Within r2SCAN+rVV10, the band of the wag of GeH2 bonded to two Si (mixed with the twist of GeH2 bonded to two Si; one mode per cell) at the reacting site before the step H* + H* → H2(g) (with both atoms from the first of two neighbouring top atoms that aren't dimerised (SiH-H and GeH-H); each site atom also has an outer H) on H-covered Si(001)-2×1 (2.4 nm² cell) is found to have a harmonic wavenumber of 588 cm-1 and a harmonic wavenumber with D in place of H of 422 cm-1. Within GGA-PBEsol, the band of the rock of SiH2 bonded to I and O (mixed with the skeletal bend at SiH2 bonded to I and O; twist of SiH2 bonded to I and O; one mode per cell) at the reacting site after the step O-H* + SiH2I2 → O-SiH2I* + HI on a-SiO2 with 4.1 surface OH sites per nm² (cell area 1.5 nm²) (remark: such values missed their lab check in r2SCAN+rVV10; one small patch, and a learned potential made the glass; the product may have lower forms) is found to have a harmonic wavenumber of 541 cm-1.